Simulation summary

Al2CuCo2Ni (P-4m2, #115) | GGA-PBEsol | net moment: 0.5 μB per atom
Sn2Cu3Ni3 (R3m, #160), at a pressure of 20 GPa | r²SCAN | calculated band gap: 0.0 eV